Computed values

Within LDA, Cd4SSe2Te in Pmmm is found to have a formation energy per atom of -0.42 eV/atom.
Hf2GeSiO8 in I-4, tetragonal was studied in PBEsol, where its mass density equals 8.184 g/cm³, its average distance from each atom to its closest neighbor equals 1.786 Å, its lattice parameter a equals 4.779 Å, its lattice parameter c equals 10.41 Å and its average distance between Hf and its 4 nearest neighbours equals 2.118 Å.